Ta7BS2 (I4/mmm) by r2SCAN+rVV10 → ρ 13.46 g/cc, E_compound − E_competing phases 148 meV atom⁻¹, cohesive energy of the solid 7.58 eV per atom, total density of states (TDOS) at EF 0.50 per eV per atom
BaLa4As4S (I4/mmm) by r2SCAN+rVV10 → atomic volume 30.1 Å³/atom
Li3GeBO5 (P21/c) by B3LYP → heat of formation -2.28 eV per atom
FeRuGa6 (Cmmm) by r2SCAN meta-GGA → magnetic moment per atom 0.00 μ_B/atom
MnTiO4 (P2/c) by r2SCAN+U → maximum local magnetic moment 2.59 Bohr magnetons, Js 0.00 T, energy gain of the FM state over the most stable alternative spin configuration -4 meV per magnetic atom
Mg8TiHg7 (I4/mmm) by r2SCAN meta-GGA → atomic volume 20.5 Å³/atom
Hf2Zr4AgHg (Pmmm), (012) surface by r2SCAN+rVV10 → vacuum work function 3.87 eV
Hf3TiGe7TcF32 (P1) by HSE06 hybrid DFT → calculated energy gap 3.50 eV
Sc2Ru3Si (R-3m) by r2SCAN meta-GGA (remark: the magnetic order is undecided) → magnetic moment per atom 0.00 μ_B/atom
SbO2(OH)·H2O (P21) by r2SCAN+rVV10 → ρ 4.66 g/cc, cohesive energy of the solid 3.91 eV per atom
Dy2CF2 (P-3m1) by r2SCAN+rVV10 → ρ 8.64 g/cc, E_compound − E_competing phases -102 meV atom⁻¹
Hf2Zr5B4N4 (R-3m) by r2SCAN meta-GGA → heat of formation -1.43 eV per atom
FeSn3 (Cmce) by r2SCAN meta-GGA → B0 58 GPa
Cs3AsO3 (P213) by HSE06 hybrid DFT → calculated energy gap 4.38 eV
FeRh2Zn (I4/mmm), (114) slab by r2SCAN meta-GGA → surface energy per unit area 2.09 J/m^2
thortveitite-type In2Ge2O7 (C2/m) by r2SCAN meta-GGA → ρ 5.65 g/cc, E_compound − E_competing phases 12 meV atom⁻¹, cohesive energy of the solid 4.75 eV per atom
BeGe (P213), (100) slab by r2SCAN meta-GGA (remark: perhaps lowered by a distortion) → surface energy per unit area 0.02 J/m^2
Mo2O5(TeO3) (P-1) by r2SCAN+rVV10 → magnetic moment per atom 0.00 μ_B/atom
Cu3Zn2Al (P-3m1), (11-20) slab, sites: 1 by RPA, on RPBE's structures → H adsorption energy (RPA) -0.05 eV, RPA adsorption energy of CO -0.38 eV, RPA relative adsorption energy Ead(H) − Ead(CO) 0.33 eV
ZnPt3O6 (Cmmm) by r2SCAN meta-GGA → magnetic moment per atom 0.00 μ_B/atom
Hg4Zr12N11 (P-3m1) by r2SCAN meta-GGA → atomic volume 14.1 Å³/atom
NiGe(OH)6 (R-3) by r2SCAN+U (remark: the magnetic order is undecided) → maximum local magnetic moment 1.73 Bohr magnetons, Js 0.00 T, energy gain of the FM state over the most stable alternative spin configuration 0.0 meV per magnetic atom
KMn15S15Cl (Cm) by r2SCAN meta-GGA → heat of formation -1.13 eV per atom
clinoenstatite-type MgGeO3, (010) slab by r2SCAN meta-GGA → surface energy per unit area 1.04 J/m^2
CrVO4-III, element: Cr by PBEsol+U+V (U and V by linear response) → largest magnetic moment on any atom calculated with PBEsol+U+V 2.46 Bohr magnetons
Pd6SiTe2 (P-62m) by DFT (PBEsol) → G-modulus 11 GPa, Young's modulus 33 GPa
ZrTi5N5 (P1) by r2SCAN meta-GGA → magnetic moment per atom 0.00 μ_B/atom
α-quartz GeO2 (P3121) by r2SCAN+U+rVV10 → heat of formation -1.84 eV per atom; vs experiment: formation enthalpy = -132.6 kcal/mol (hexagonal)
Sn2TeI2 (P21/m) by G0W0 with spin-orbit coupling → calculated energy gap 1.56 eV
Sc2S3 (Pnma) by r2SCAN meta-GGA → B0 92 GPa
Ca5Mg4V6O24 (I4122) by HSE06 hybrid DFT → static relative permittivity 10.5
Ti11SnO24 (P-31m) by r2SCAN meta-GGA → G-modulus 117 GPa, Young's modulus 298 GPa